DFT results

HfTiZr₂S₆Se₂ (Cm, No. 8) | optB88-vdW (remark: doubtful: it includes the strain energy of another functional's geometry) | E_mix (ref. HfZrS₃Se and TiZrS₃Se, both Pm) 3.983 meV per atom